Sr2Ir4InGe3 (C222), Cu-on-Ge substitution (4-fold site), site fraction 1/9 by PET-OMAD-S (machine-learned potential) → ΔE_sub 0.99 eV
Cu2NiZnTe4 (I-42m), Bi-on-Te substitution, site fraction 1/16 by SevenNet-0 (machine-learned potential) → ΔE_sub 0.84 eV
SrRhGa3 (I4mm), (100) surface, 6.5 Å film by DFT-HSE06 (remark: doubtful: it includes the strain energy of another functional's geometry) → surface energy 0.94 J/m²
Ti6O(010) (Cmmm), 12.2 Å thick film by SevenNet-l3i5 (machine-learned potential) → surface energy 1.47 J/m²
Sb6SSe3Te5 (Cm), free-standing 2D crystal, number of layers: 1 by r²SCAN+D3(BJ) (remark: doubtful) → ionization energy 5.22 eV
Ti5CrN6 (C2/m), (010) surface, 8.9 Å film by DFT-HSE06 (remark: not the ground state) → calculated energy gap 0.00 eV
Mg7InSn2 (I4/mmm) by DFT-PBEsol → DOS within ~0.2 eV of EF 0.252 states/eV per atom, G_VRH 16.91 GPa, modulus of elasticity (Hill average) 44.75 GPa, C11 77.47 GPa, C12 17.49 GPa, C13 33.06 GPa
Sc4CoZnGa2 (R-3m) by DFT-r2SCAN → DOS within ~0.4 eV of EF 0.449 states/eV per atom, degree of spin polarisation around EF 1.25 %, maximum local spin moment 1.675 μB
Fe2Co3 (R-3m) by WC → DOS within ~0.2 eV of EF 0.854 states/eV per atom, degree of spin polarisation around EF -61.52 %, maximum local spin moment 2.596 μB
MnCo2Al3 (P4/mmm), neutral Al on the Mn site, 24-atom supercell by DFT-PBEsol → DOS within ~0.4 eV of EF 0.547 states/eV per atom, degree of spin polarisation around EF -10.28 %, cell spin magnetic moment 5.339 μB, maximum local spin moment 1.893 μB
MgZnGa(11-20) (P-6m2), 10.8 Å thick film by HSEsol → work function φ 4.30 eV
SrCaNb2O6 (I-42m) by DFT-HSE06 → calculated energy gap 0.00 eV
Hf2S3Se (P2_1/m), free-standing 2D crystal, layer count 2 by HISS → calculated energy gap 2.01 eV
In4Al2B2Sb5As3 (Imm2) by DFT-r2SCAN → density ρ 5.275 g cm⁻³, average nearest-neighbor distance 2.453 Å, lattice constant a 8.389 Å, unit cell dimension b 8.464 Å, unit-cell edge length c 12.13 Å, nearest-neighbor distance averaged over As atoms 2.414 Å
Ru2Cl5I (Amm2), neutral Cl vacancy (site 3 of 3), 32-atom supercell by rVV10 → DOS within ~0.4 eV of EF 0.780 states/eV per atom
Ni3P (Cmcm), (001) surface, 9.9 Å film by DFT-r2SCAN → surface energy 2.13 J/m²